- wurtzite beryllium oxide (P6₃mc), interstitial Ag atom: r2SCAN meta-GGA (remark: the guest may have taken a host atom's site; may be far off, from a poor partition) Q_Bader(Ag), q = 0 0.09 e, Q_Bader(Ag), q = -1 -0.34 e